Calculated properties

Sc2HfO (Cmmm)
functional: SevenNet-0 (machine-learned potential)
remark: without LO-TO splitting
maximum zone-center phonon frequency (no LO-TO splitting): 322 cm-1

KRhS2 (P-3m1)
functional: PBEsol
remark: without LO-TO splitting
maximum zone-center phonon frequency (no LO-TO splitting): 326 cm-1

CaLaAu2As2 (P-3m1)
functional: r2SCAN
remark: without LO-TO splitting
maximum zone-center phonon frequency (no LO-TO splitting): 183 cm-1

HfNb3Se6 (R-3)
functional: MACE-MPA-0 (machine-learned potential)
remark: without LO-TO splitting
maximum zone-center phonon frequency (no LO-TO splitting): 226 cm-1

Sr2RhGaN (P4/mmm)
functional: SevenNet-l3i5 (machine-learned potential)
remark: without LO-TO splitting
maximum zone-center phonon frequency (no LO-TO splitting): 751 cm-1

CdPtSn2O6 (Cmmm), at 1.5 GPa
functional: PET-OMat-S (machine-learned potential)
remark: without LO-TO splitting
maximum zone-center phonon frequency (no LO-TO splitting): 686 cm-1

ZrNiAs (P6_3/mmc)
functional: PET-OMat-S (machine-learned potential)
remark: without LO-TO splitting
maximum zone-center phonon frequency (no LO-TO splitting): 324 cm-1

MgRuCuSn (F-43m)
functional: rev-vdW-DF2
remark: without LO-TO splitting
maximum zone-center phonon frequency (no LO-TO splitting): 270 cm-1

PdNiGe (P4/nmm), -1.5% biaxial strain in the (110) plane
functional: PET-OMAD-S (machine-learned potential)
remark: without LO-TO splitting
maximum zone-center phonon frequency (no LO-TO splitting): 311 cm-1

HfTi2 (P6/mmm)
functional: PET-OMat-S (machine-learned potential)
remark: without LO-TO splitting
maximum zone-center phonon frequency (no LO-TO splitting): 181 cm-1

AuGaSe2O8 (C2/m)
functional: HSE12s
remark: without LO-TO splitting
maximum zone-center phonon frequency (no LO-TO splitting): 1024 cm-1

Ta6NiPt3 (Amm2), +0.75% biaxial strain in the (100) plane
functional: r2SCAN
remark: without LO-TO splitting
maximum zone-center phonon frequency (no LO-TO splitting): 182 cm-1

NaLa2CsTe4 (P2/m), on the lattice of NaLa2TlTe4
functional: PBEsol
remark: without LO-TO splitting
maximum zone-center phonon frequency (no LO-TO splitting): 163 cm-1

CaMgAu2Al (I-4m2)
functional: BEEF-vdW
remark: without LO-TO splitting
maximum zone-center phonon frequency (no LO-TO splitting): 286 cm-1

Zn5STe4 (Imm2)
functional: PBEsol
remark: without LO-TO splitting
maximum zone-center phonon frequency (no LO-TO splitting): 297 cm-1

GaAl4Sb3As2 (R3m)
functional: PBEsol
remark: without LO-TO splitting
maximum zone-center phonon frequency (no LO-TO splitting): 357 cm-1